{"formula": "SiH3SiH2SiH2 adsorbed on Si-terminated Mo3Si(110) precovered with 17.0 O per nm²", "case": "1.35 nm² cell", "xc": "rev-vdW-DF2", "remark": "the surface itself rearranges; the layer has a lower arrangement that the search missed; the search may have missed a lower arrangement of the layer; may include a further rebuilding of the surface", "nearest-neighbor distance from adsorbate Si to surface Si [Å]": 2.34, "length of the longest Si-H bond within the adsorbed species [Å]": 1.50, "silicon–silicon bond length in the adsorbate [Å]": 2.35}